Q: What does PBEsol give for rhombohedral CdHg4S2Se3 (R3m) (remark: without LO-TO splitting)?
A: The maximum zone-center phonon frequency (no LO-TO splitting) is 256 cm^-1.

Q: What does r2SCAN give for W2Ge (P-3m1)?
A: The resistivity–mean free path product in the basal plane is 12.74 10⁻¹⁶ Ω m² and the ρ × λ parallel to the c axis is 5.903 10⁻¹⁶ Ω m².

Q: What does PBEsol give for orthorhombic Cd3BeSeTe3 (Pmm2)?
A: The bulk modulus is 48 GPa.

Task: estimate the r2SCAN result for tetragonal strontium gallium nitride (SrGaN) (P4/nmm) (-3% uniaxial strain along [100], other dimensions held).
Answer: mean NN distance 2.102 Å, minimum first-shell coordination distance d_min of N 1.840 Å and longest N–neighbour distance in the first coordination sphere 1.840 Å

Task: estimate the MS-PBEl result for ZrPt2Ge3 (Pm).
Answer: DOS within ~0.2 eV of E_F 0.538 states/eV per atom

Task: estimate the PET-MAD-S 1.6 (machine-learned potential) result for orthorhombic BaGeF4 (Amm2).
Answer: formation energy -3.17 eV per atom

Task: estimate the HSE06 result for orthorhombic MgZn3S3Se (Amm2).
Answer: calculated band-gap energy 3.09 eV

Task: estimate the AM05 result for orthorhombic tantalum niobium molybdenum phosphide (TaNb2MoP4) (Pmm2).
Answer: formation energy -1.00 eV per atom

Q: What does PBEsol give for monoclinic PbCdSTe (Cm)?
A: The first-shell ⟨d⟩ at the Cd site is 2.865 Å.

Task: estimate the PBEsol+D3 result for tetragonal Al3PAs2 (I-4m2) (-2% biaxial strain in the (001) plane).
Answer: calculated band-gap energy 1.13 eV

Task: estimate the r2SCAN-L result for tetragonal zinc platinum nickel nitride (ZnPtNi2N) (P4/mmm) (remark: doubtful: it includes the strain energy of another functional's geometry).
Answer: formation energy -0.07 eV per atom

Q: What does r2SCAN+D3(BJ) give for trigonal CsTiO6Br (P312)?
A: The electron effective mass m* is 0.78 m0.

Q: What does PBEsol give for rhombohedral ZnAl intermetallic (R-3m)?
A: The ρ × λ parallel to the c axis is 6.089 10⁻¹⁶ Ω m².

Task: estimate the rigid-ion Morse (force field) result for monoclinic magnesium zinc oxide (Mg2ZnO3) (Cc).
Answer: volume 12.0 A^3/atom

Task: estimate the HSE06 result for ZnGeTe2 (P3m1).
Answer: calculated E_g (direct) 1.944 eV

Q: What does HSE06 give for tetragonal HfCo3Zn2 intermetallic (P4/mmm) (remark: doubtful: the cell isn't fully relaxed)?
A: The calculated band-gap energy is 0.00 eV.

Task: estimate the PET-OMat-S (machine-learned potential) result for tetragonal Ni2InSn intermetallic (P4/mmm).
Answer: formation energy -0.06 eV per atom

Task: estimate the SCAN result for trigonal Zn2Al2Se3Te2 (P-3m1).
Answer: hole eff. mass (directional harmonic avg.) 0.631 m0

Q: What does SG4 give for Mg5STe4 (I-4)?
A: The lowest zone-center optical phonon frequency (negative if imaginary) is 55.98 cm^-1, the ⟨ε_∞⟩ is 5.521, the polarization-averaged long-wavelength refractive index is 2.350 and the refractive index difference n_e − n_o is -0.005.

Q: What does HSE06 give for AgAl3 (C2/c) (on the lattice of CuAl3)?
A: The DOS within ~0.2 eV of E_F is 0.274 states/eV per atom.

Task: estimate the r2SCAN result for monoclinic VFe intermetallic (P21/m) (remark: not the ground state; doubtful: the cells may differ in a second way, such as a distortion that only some of them made, so their differences needn't come from the stated change; without LO-TO splitting).
Answer: maximum zone-center phonon frequency (no LO-TO splitting) 298 cm^-1

Task: estimate the r2SCAN result for tetragonal hafnium niobium oxide (HfNbO4) (I-4m2) (at 16 GPa).
Answer: volume 12.1 A^3/atom

Q: What does HSE06 give for orthorhombic Cs2Fe4Se3S (Amm2)?
A: The volume is 20.4 A^3/atom.

Task: estimate the PBEsol result for orthorhombic La2Co2Al intermetallic (Immm) (remark: without LO-TO splitting).
Answer: maximum zone-center phonon frequency (no LO-TO splitting) 320 cm^-1

Q: What does PBEsol give for tetragonal SrAu2MgSn intermetallic (I-4m2)?
A: The bulk modulus is 67 GPa.

Q: What does revTPSS give for tetragonal zirconium molybdenum nitride (ZrMoN) (P4/nmm) (at 16 GPa)?
A: The DOS within ~0.2 eV of E_F is 0.405 states/eV per atom.

Task: estimate the WC result for trigonal silver zirconium phosphide (Ag2ZrP2) (P-3m1).
Answer: volume 18.1 A^3/atom

Q: What does r2SCAN give for BeZnGe2N4 (I-4)?
A: The volume is 10.2 A^3/atom.

Task: estimate the r2SCAN+D3(BJ) result for Mg2BeS3 (Cc) (+1.5% shear strain between [010] and [001]).
Answer: ΔE vs. the undeformed cell 0.507 meV per atom and σ_shear 0.561 GPa

Task: estimate the r2SCAN+D4 result for MgCd2HgS4 (Pm) (remark: without LO-TO splitting).
Answer: maximum zone-center phonon frequency (no LO-TO splitting) 344 cm^-1

Task: estimate the r2SCAN result for tetragonal strontium iron rhodium phosphide (SrFeRhP2) (I-4m2).
Answer: lowest zone-center optical phonon frequency (negative if imaginary) 101.5 cm^-1

Task: estimate the PBEsol result for rhombohedral InAl3BN5 (R3m).
Answer: electron effective mass m* 0.33 m0